DD-r2SCAN gives the Li_Hf defect in monoclinic HfO2 (total spin moment of 0 μB in the -1 charge state and 1 μB in the -2 charge state, with a metastable structure in the -2 charge state) (remark: one charge is never the lowest (negative U); the carrier changes its orbital on the way; one vibration describes it poorly; the host also self-traps holes; such barriers missed their lab check, and real ones can be far lower) an Eb,p (classical, CC diagram, q = -2 before capture) of 0.40 eV.
r2SCAN predicts that the Ti_i defect in β-Si3N4 (M_tot = 2 μ_B at q = +2, M_tot = 3 μ_B at q = +1) (remark: such barriers missed their lab check, and real ones can be far lower) has an Eb,p (classical, CC diagram, q = +1 before capture) of 1.18 eV and an Eb (Marcus), hole capture, q = +1 of 1.23 eV.
HSE06 predicts that the B_i defect in Si (M_tot = 1 μ_B at q = 0, M_tot = 0 μ_B at q = -1) (remark: one charge is never the lowest (negative U); from an extrapolated curve; such barriers missed their lab check, and real ones can be far lower) has a classical thermal barrier for electron capture from the 1D configuration-coordinate model, starting charge state 0 of 0.01 eV and an Eb,p (classical, CC diagram, q = -1 before capture) of 0.38 eV.
r2SCAN predicts that the H_i-V_Ga associate in InGaZnO4 (P2/m) (ordered cations, spin moment of 0 μB in the 0 charge state and 1 μB in the -1 charge state, with the 0 state in a metastable geometry) (remark: one charge is never the lowest (negative U); a lower electronic state was found; such barriers missed their lab check, and real ones can be far lower) has a classical thermal barrier for electron capture from the 1D configuration-coordinate model, starting charge state 0 of 1.19 eV, an activation barrier for capture of an electron at charge 0, Marcus model of 1.52 eV, an Eb,p (classical, CC diagram, q = -1 before capture) of 0.04 eV and an Eb (Marcus), hole capture, q = -1 of 0.04 eV.
HSE06 gives the Fe_Si defect in α-quartz SiO2 (total spin moment of 4 μB in the 0 charge state and 5 μB in the -1 charge state, with a metastable structure in the -1 charge state) (remark: from an extrapolated curve; such barriers missed their lab check, and real ones can be far lower) an Eb,p (classical, CC diagram, q = -1 before capture) of 0.45 eV.
DD-r2SCAN gives Os on Ga's site in wurtzite GaN (P63mc) (net spin 0 μB at charge +1 and 1 μB at charge 0) (remark: such barriers missed their lab check, and real ones can be far lower) a classical thermal barrier for electron capture from the 1D configuration-coordinate model, starting charge state +1 of 0.00 eV, an activation barrier for capture of an electron at charge +1, Marcus model of 0.00 eV, an Eb,p (classical, CC diagram, q = 0 before capture) of 2.34 eV and an Eb (Marcus), hole capture, q = 0 of 2.16 eV.
r2SCAN predicts that the H_i-N_C associate in 4H-SiC (P63mc) (C(k) site, total magnetization 1 μ_B (q = +1) and 0 μ_B (q = 0)) (remark: one charge is never the lowest (negative U); the carrier changes its orbital on the way; such barriers missed their lab check, and real ones can be far lower) has a classical thermal barrier for electron capture from the 1D configuration-coordinate model, starting charge state +1 of 1.34 eV, an activation barrier for capture of an electron at charge +1, Marcus model of 1.60 eV and an Eb (Marcus), hole capture, q = 0 of 0.10 eV.